* Cu-Co-Al compound CuCoAl2 [#123]: DFT-PBEsol elastic Debye temperature 500.8 K
* barium uranium nickel oxide Ba2UNiO6 [#225]: PBEsol+U largest spin moment on one atom 1.654 μB
* In4GaP4Sb [R3m]: DFT-PBEsol energy of formation -0.1 eV per atom
* calcium rhodium fluoride CaRhF6 [#148]: DFT-r2SCAN largest spin moment on one atom 0.749 μB
* Sc-Ag-Au-Al compound Sc4Ag2AuAl [#166]: DFT-PBEsol bulk modulus 95 GPa
* Mg3Se2Te4Zn3 [#8]: DFT-PBEsol energy of formation -0.7 eV per atom
* ScIn2SiTe2 [C2/c], at 1 GPa: DFT-r2SCAN lattice constant a 7.231 Å, lattice constant b 12.83 Å, lattice constant c 7.111 Å, density 5.902 g/cm³, mean distance to the nearest neighbour 2.820 Å, mean distance from the Te site to its 6 nearest neighbours 3.082 Å
* Sc-Au-In compound ScAuIn5 [#123], -2% uniaxial strain along [001]: DFT-r2SCAN density of states within about 0.2 eV of the Fermi level 0.412 states/eV per atom, energy relative to the unstrained cell 1.873 meV/atom, uniaxial stress, positive in tension -1.425 GPa
* sodium barium mercury antimonide NaBaHgSb [#216]: DFT-PBEsol shear modulus (Hill average) 12.28 GPa, Young's modulus (Hill average) 32.34 GPa, elastic constant C11 49.49 GPa, elastic constant C12 19.32 GPa, elastic constant C44 10.70 GPa
* Ga3In2P4Sb [#8], -2.4% uniaxial strain along [010]: GAM mean electron mass 0.10 electron masses
* Gd-Pt-Hg-Ga compound Gd4PtHg2Ga [#47], -2.25% uniaxial strain along [010], other dimensions held: HISS net moment 3.7 μB per atom
* PdCu4Ag [F-43m]: DFT-r2SCAN volume 13 Å³ per atom
* Sb5GaP5As [Pmm2], on the lattice of In5GaP5As: DFT-r2SCAN calculated band gap 0.0 eV
* Co6Zn2CdSi3 [Cmmm]: DFT-HSE06 calculated band gap 0.0 eV
* AlO6SbZn2 [#146], on the lattice of ScZn2SbO6: MACE-MPA-0 (machine-learned potential) elastic constant C44 40.35 GPa, Poisson's ratio (Hill average) 0.296, longitudinal speed of sound in a polycrystal 5.932 km/s, transverse speed of sound in a polycrystal 3.192 km/s, elastic Debye temperature 470.0 K
* Ba3OSi [#74]: DFT-r2SCAN (remark: doubtful: the gap is so narrow that the bands may be inverted) mean electron mass 0.19 electron masses